{"compound": "Ag1 Bi2 Cl1 Se3", "space_group": "P2_1/m", "method": "r2SCAN", "remark": "doubtful: it includes the strain energy of another functional's geometry", "energy of formation [eV/atom]": -0.50}
{"compound": "Ga2PAs", "space_group": "P21/m", "method": "PET-OMAD-S (machine-learned potential)", "energy of formation [eV/atom]": -0.22}
{"compound": "Br1 H1 S1 Tl2", "space_group": "P2_1/m", "method": "PBEsol", "energy of formation [eV/atom]": -0.50}
{"compound": "Ge1 Pt1 Se1", "space_group": "Pca2_1", "method": "PET-OMat-S (machine-learned potential)", "energy of formation [eV/atom]": -0.55}